Computed values

SiGe [P3m1, no. 156]
functional: LDA
remark: doubtful: the k-points may have missed a band edge, or a crossing of bands
calculated widest gap near the Fermi level: 0.292 eV
calculated gap between filled and empty levels: 0.292 eV
experiment: Si0.5Ge0.5 (alloy, amorphous): optical gap 1.43 eV (film, hydrogenated a-Si,Ge:H, about 50 at.% Ge, magnetron sputtered, Tauc plot)

KSn₂Br₅ [I4/mcm, no. 140], neutral Va_Sn, 32-atom supercell
functional: PBE
calculated widest gap near the Fermi level: 1.691 eV
calculated gap between filled and empty levels: 0.815 eV

coesite (SiO₂), Sn_Si (site 2 of 2), 1 of 8 replaced
functional: HSE06@PBE
calculated widest gap near the Fermi level: 5.649 eV
calculated gap between filled and empty levels: 5.649 eV
experiment: undoped SiO2 (quartz, P3121): band gap 9.0 eV (approximate)

Al2O3 [R-3], N substituting for O, 1 in 24
functional: PBE0@PBE
calculated widest gap near the Fermi level: 4.029 eV
calculated gap between filled and empty levels: 3.745 eV
net spin moment of the cell: 1 μB
largest spin moment on one atom: 0.262 μB
experiment: undoped Al2O3 (phase not stated): band gap 9.0 eV (bulk)

InGa₂AlO₆ [R3, no. 146], neutral Al_In, 40-atom supercell
functional: HSE06@PBE
calculated widest gap near the Fermi level: 4.023 eV
calculated gap between filled and empty levels: 4.023 eV

ZnN₂H₄Se [P2₁, no. 4]
functional: LDA
calculated widest gap near the Fermi level: 2.294 eV
calculated gap between filled and empty levels: 2.294 eV

Zn2InAl3O8 [P1], neutral O vacancy (site 5 of 8), 28-atom cell
functional: HSE06@PBE
calculated widest gap near the Fermi level: 3.035 eV
calculated gap between filled and empty levels: 3.035 eV

In₂AlN₃ [Cmc2₁, no. 36], neutral In_Al, 36-atom supercell
functional: PBE0@PBE
calculated widest gap near the Fermi level: 2.475 eV
calculated gap between filled and empty levels: 2.475 eV

GeBiSbS4 [R3m]
functional: rev-vdW-DF2
calculated widest gap near the Fermi level: 0.224 eV
calculated gap between filled and empty levels: 0.224 eV

rutile-type ZrO2 [P42/mnm]
functional: LDA
calculated widest gap near the Fermi level: 3.493 eV
calculated gap between filled and empty levels: 3.493 eV
experiment: ZrO2 (phase not stated): band gap 5.8 eV (indirect)

BAl₃P₂As₂ [P3m1, no. 156], neutral Oᵢ, 32-atom supercell
functional: HSE06@PBE
calculated widest gap near the Fermi level: 1.325 eV
calculated gap between filled and empty levels: 1.325 eV

Ge₅SiN₈ [I4̄, no. 82], neutral Va_Ge (site 2 of 2), 28-atom supercell
functional: PBE
calculated widest gap near the Fermi level: 1.099 eV
calculated gap between filled and empty levels: 0.000 eV